With r²SCAN+rVV10, we obtain for the etch step (*O)SiF3 + CH3F(g) → *OCH3 + SiF4(g) (CH3F breaking the last Si-O back bond; once the site has reacted with 1 HF) on α-quartz SiO2(0001) with 9.7 geminal silanols per nm² (1.44 nm² cell) (remark: other bonds change too) a zero-point energy term ΔZPE in the reaction barrier from the adsorbed state of 0.01 eV, a transition-state ZPVE relative to that of the separated reactants of 0.04 eV and a ZPE correction to the reaction energy (separated reactants → separated products) of 0.04 eV.
With r²SCAN, we obtain for Zn/Zr co-substituted wurtzite Al0.75Sc0.25N with cation-site fractions of 4.17% Zn and 4.17% Zr (no applied stress, one quasirandom Al32Sc12Zr2Zn2N48 supercell, single-domain homogeneous reversal by way of the h-BN-type structure) (remark: the same calculation in r2SCAN+rVV10 missed its lab check; real films switch at far lower fields) a forward intrinsic coercive field (maximum-slope estimate from the switching path) of 15.2 MV/cm and an intrinsic coercive field from max. dE/dP along the path, backward switching of 14.6 MV/cm.